## gaseous LuMe2, name: dimethyllutetium
ωB97X-D3(BJ) results
Lu-C distance (center to ligand): 2.278 Å
C-Lu-C angle: 114 degrees